Calculated properties

We ran r²SCAN+rVV10 with HSE06 band edges on ZrMo2O8 (001) (C2/c)/AlP (110) (F-43m) and found that its band offset VBM(ZrMo2O8) − VBM(AlP) is -2.52 eV and its band offset CBM(ZrMo2O8) − CBM(AlP) is -0.451 eV.